Calculated properties

compound & symmetry & case & method & calculated band gap [eV] \\
\hline
SbNS₂Cl₆ & Immm & P = 1 GPa & r²SCAN+D3(BJ) & 1.73 \\
W2Si & P-3m1 & on the lattice of W2Al & HSE06 & 0.00 \\